Calculated properties

Q: What does PBEsol give for Os₄Ni₅ in I4/mmm, no. 139 (remark: without LO-TO splitting)?
A: The highest Γ-point phonon frequency is 259 1/cm.

Task: estimate the MACE-MPA-0 (machine-learned potential) result for UReB₃ in P6₃/mmc, no. 194 (+2.4% uniaxial strain along [11-20], other dimensions held) (remark: without LO-TO splitting).
Answer: highest Γ-point phonon frequency 825 1/cm